DFT results

SrLi₂Cu in Cmcm; HSE06; lowest optical phonon at the zone centre (negative if imaginary) 52.23 cm⁻¹
Ca₂Zn₄AlSn₃ in C222; HSE06; theoretical band gap 0.00 eV
Ti2TaNbNi2Al10 in I4/mmm; LDA (remark: doubtful: it includes the strain energy of another functional's geometry); formation energy -0.28 eV/atom
Rb2NbO3F in I4mm; LDA; formation energy -2.99 eV/atom
MoGa in Pm3̄m; r²SCAN-L; density of states within about 0.2 eV of the Fermi level 0.954 states/eV per atom; mean Fermi velocity 5.200 10⁵ m/s; energy relative to the I41/amd structure 46.76 meV/atom
IrRhNi₄Al₆ in I4mm; HSEsol; volume 12.1 Å³/atom
Ca₂AlBiO₆ in I4/m; r2SCAN; volume 11.8 Å³/atom
V₈Ge in I4/mmm, at the lattice parameters of Mn₈Ge; PBEsol; density of states within about 0.2 eV of the Fermi level 1.028 states/eV per atom
As₂SSe₂ in C2/m, at 1 GPa; r²SCAN+D4; mean electron effective mass 0.16 m_e
Nb2WReSe8 in Pmm2; r²SCAN+rVV10; volume 21.2 Å³/atom
LuMn₂Sn₂ in I4/mmm; vdW-DF2 (remark: not the ground state); density of states within about 0.2 eV of the Fermi level 0.934 states/eV per atom; spin polarisation near the Fermi level -42.37 %; largest spin moment on one atom 3.519 μB
Ni5CuIn2 in R-3m; HSE06 (remark: doubtful: it includes the strain energy of another functional's geometry); formation energy -0.04 eV/atom